Within DFT-HSE06, AgCu2BiSe4 (space group Fmm2) is found to have a theoretical VBM–CBM gap of 0.00 eV.

Within DFT-HSE06, Ca substituting for Tl (6-fold site) in Tl2MoO4 (space group C2) (1 in 8) is found to have a theoretical largest spacing between adjacent energy levels near the Fermi level of 3.724 eV and a theoretical gap between the highest occupied and lowest unoccupied levels of 0.000 eV.

The neutral tantalum self-interstitial in Ta4SnC2As (space group P-6m2) (pure-element reservoirs, 32-atom supercell) was studied in r2SCAN+SOC, where its E_form equals 5.22 eV.

Si substituting for B in AlB3N4 (space group P-43m) (1 in 12) was studied in DFT-r2SCAN, where its energy of substitution equals 2.80 eV.

Within DFT-r2SCAN, Ag4Al3GaTe8 (space group Cm) is found to have a density ρ of 5.364 g/cc, a mean nearest-neighbour (NN) spacing of 2.617 Å, a length of lattice vector a of 12.57 Å, a lattice parameter b of 8.862 Å, a c-axis length of 8.905 Å and an interaxial angle β in the conventional cell of 90.12 degrees.

Within DFT-r2SCAN, niobium on the titanium site in TiIrGe (space group P-62c) (1 of 12 replaced) is found to have a density of states within about 0.4 eV of the Fermi energy of 0.367 states/eV per atom.

Within r2SCAN+D4, SrCaCu2O4 (space group I4/mmm) (remark: doubtful: it includes the strain energy of another functional's geometry) is found to have a mixing energy relative to SrCuO2 and CaCuO2 in the P4/mmm structure of 18.68 meV atom⁻¹.

Within r2SCAN+D3(BJ)-ATM, the (110) face of VAgAl2 (space group P4/mmm) (5.8 Å thin film) (remark: doubtful) is found to have a magnetic moment of 0.20 Bohr magnetons per atom.